DFT results

Ti-Pd-Sn compound TiPd₂Sn (space group P4/mmm)
functional: r2SCAN meta-GGA
E_form: -0.54 eV/atom